compound, symmetry, case, functional, volume [Å³/atom]
ScSn3Si4, Pm-3m, +1.5% biaxial strain in the (001) plane, DFT-PBE, 22.8